Task: estimate the r2SCAN+rVV10 result for Ag2InAlTe4 (I-4).
Answer: electron effective mass for density of states calculations 0.12 m_e, electron effective mass in the lightest direction 0.12 m_e, heaviest principal electron mass 0.13 m_e, interband spacing to the next-higher band at the electron band edge 1.23 eV, valence-band DOS effective mass 0.82 m_e and minimum eigenvalue of the hole effective-mass tensor 0.52 m_e

Q: What does HSE06 give for ZnAl2S4 (Fd-3m)?
A: The E<sub>form</sub> is -1.18 eV/atom.